First-principles data

Crystal, Case, Method, Remark, ²⁵Mg principal hyperfine coupling constant of smallest magnitude [MHz], ²⁵Mg A-tensor eigenvalue ranked second by absolute value [MHz], Largest-magnitude principal value of the ²⁵Mg hyperfine tensor [MHz]
beta-silicon nitride, "Mg–vacancy defect pair (MgSi–VN), charge -2, spin 1/2, on the N site with 3 Si at a mean 1.73 Å, about Cs symmetry, nucleus: Mg with 3 N at 1.99 to 2.00 Å, part of the defect, 2.72 Å from the atom with the most spin", HSE06, the isotropic part lacks core polarization, -0.49, 2.40, 3.15
magnesium oxide, "vacancy–H defect pair (V(Mg)–Hᵢ), charge +1, spin 1, about Cs symmetry, nucleus: Mg with 6 O at 2.00 to 2.23 Å, 4.81 Å from the atom with the most spin", HSE06, "HSE06, which gave the structure, may spread the hole too far; the isotropic part lacks core polarization", 2.23, 3.33, 3.33